First-principles data

crystal  system  theory  remark  BE(Cu 2p3/2) relative to the Fermi edge with single-line experimental calibration [eV]  Cu 2p3/2 core-level shift with respect to the substrate line [eV]
bare Cu(111)  surface Cu atom (bonded to 9 Cu, and to O of the adsorbate; 0.2 Å above the adsorbate-free surface's top heavy atom) beside the adsorbed product of the step AlMe2(OiPr) → AlMe(OiPr)* + Me*, coverage 1.14 per nm²  RPBE ΔSCF on r2SCAN+rVV10 geometries  its lab check passed, but had no case like this; the product may have lower forms  932.40  -0.41